DFT results

## monoclinic Ir2O6Ti (No. 14)
DFT (r2SCAN) results
density ρ: 9.29 g/cm³
E_compound − E_competing phases: 12 meV/atom
cohesive energy per atom: 5.73 eV/atom
DOS(EF): 0.33 per eV per atom

## tetragonal AuCu8Mn4Ni3 (No. 99)
DFT (r2SCAN) results
maximum on-site magnetic moment: 3.70 μ_B
μ0M: 0.00 T
magnitude of the spin polarisation P at the Fermi energy: 0.00 %
E(lowest non-FM order) − E(FM): -70 meV per magnetic atom

## monoclinic N12NaNi2SrTi8 (No. 12)
DFT (r2SCAN) results
bulk modulus K: 207 GPa

## orthorhombic GaPO4 (gallium phosphate) (No. 20)
DFT (r2SCAN) results
net magnetic moment μ: 0.00 μB/atom

## BiIn3Te6 (P21/c)
r2SCAN+rVV10 results
cell volume per atom: 36.5 A^3/atom

## orthorhombic MoP4 (molybdenum tetraphosphide) (No. 26), spin polarization neglected
r2SCAN+rVV10 results
formation energy: -0.25 eV/atom

## orthorhombic IrLi3O3 (No. 71)
DFT (r2SCAN) results
maximum on-site magnetic moment: 0.79 μ_B
μ0M: 0.00 T
E(lowest non-FM order) − E(FM): -49.4 meV per magnetic atom

## rhombohedral AlB2O6Y (No. 148)
DD-RSH-CAM with spin-orbit coupling results
calculated energy band gap: 9.52 eV

## orthorhombic Co4LaRu (No. 65), (2 2 1) slab
DFT (r2SCAN) results
E_vac − EF: 3.53 eV

## Y2C3Sb (P-1)
r2SCAN+rVV10 results
formation energy: -0.60 eV/atom

## trigonal LaMoN3 (No. 159)
DD-RSH-CAM with spin-orbit coupling results
offset of the lowest direct gap above the band gap calculated with DD-RSH-CAM: 0.12 eV

## orthorhombic NbTi2V (No. 44), (1 0 0) slab
DFT (r2SCAN) results
specific surface energy: 2.02 J/m^2